Task: estimate the HISS result for near-interface V_O, monoclinic HfO2(001) on amorphous SiO2 (3.5 Å into the monoclinic HfO2 from interface 2, at a site bonded to 3 Hf, Fermi level at the VBM of monoclinic HfO2, against O2 molecules) (remark: one site in one model; not checked against measurements).
Answer: E^f (q = 0) 6.86 eV, E^f (q = -1) 13.00 eV and E^f (q = -2) 19.23 eV

Q: What does r2SCAN+rVV10//rev-vdW-DF2 give for COOH adsorbed on Mo(110) precovered with 7.1 F per nm² (1.12 nm² cell) (remark: the same calculation in rev-vdW-DF2 missed its lab check on clean surfaces)?
A: The ΔEf (vs. H2O(g), CH4(g), H2(g)) is 0.85 eV and the shift in adsorption energy vs. the clean surface (positive if weaker) is 0.25 eV.

Task: estimate the optB88-vdW//rev-vdW-DF2 result for CH3C(CH)OH(ads) on Ir(111) (remark: the same calculation in rev-vdW-DF2 missed its lab check; some starts fell apart, so it may be short-lived).
Answer: ΔEf (vs. CH4(g), H2O(g), H2(g)) 2.29 eV

Q: What does r2SCAN+rVV10//rev-vdW-DF2 give for Ni(CH2CHCH)Cp adsorbed on Al/Ni-terminated NiAl(110) (remark: the same calculation in rev-vdW-DF2 missed its lab check)?
A: The formation energy (reference species: Ni(s), CH4(g), H2(g)) is 9.47 eV.